## lithium bismuthate (R-3c, No. 167)
revPBE results
theoretical minimum direct energy gap: 0.201 eV
experimental value: LiBiO3 (Pccn): optical gap = 1.63 eV (diffuse reflectance)

## In2AlP3 (I-4m2, No. 119)
PBE0@PBE results
theoretical minimum direct energy gap: 2.567 eV

## ScInN2 (R-3m), -0.8% uniaxial strain along [0001]
vdW-DF2 results
theoretical minimum direct energy gap: 2.589 eV

## CdZn3S2Se2 (P3m1, No. 156), at p = 4 GPa
HSE06+D3(BJ)-ATM results
theoretical minimum direct energy gap: 1.884 eV

## MgZn2S2Se (P3m1)
HSE06@PBE results
theoretical minimum direct energy gap: 2.597 eV

## ScIn2AlO6 (R3), +2.4% biaxial strain in the (0001) plane
optB86b-vdW results
theoretical minimum direct energy gap: 2.708 eV

## AlBN2 (P-6m2, No. 187)
DFT-HSE06 results
theoretical minimum direct energy gap: 3.627 eV

## Al4TeSeS2 (P3m1, No. 156)
rVV10 results
theoretical minimum direct energy gap: 1.139 eV